crystal  symmetry  case  expt.  functional  result
Ba2CuGe2O7  P-421m, tetragonal  P-on-O substitution (next to 2 Ge), 1 in 28  -  PBEsol  calculated maximum bandgap in the neighbourhood of the Fermi energy 1.130 eV; calculated E_LUMO − E_HOMO 0.202 eV
alpha-tellurium dioxide  -  Fe-on-Te substitution, 1 in 16  undoped TeO2 (P41212): optical gap 3.5 eV  HSE06  calculated maximum bandgap in the neighbourhood of the Fermi energy 1.334 eV; calculated E_LUMO − E_HOMO 1.334 eV; total magnetic moment per cell 4 μ_B; maximum local spin moment 3.246 μ_B
MgHOF  Pnma  Se substituting for O, 1 in 8  -  SCAN  calculated maximum bandgap in the neighbourhood of the Fermi energy 3.632 eV; calculated E_LUMO − E_HOMO 3.632 eV
CdZn5SeTe5  P3m1, trigonal  -  -  HSE06  calculated maximum bandgap in the neighbourhood of the Fermi energy 1.882 eV; calculated E_LUMO − E_HOMO 1.882 eV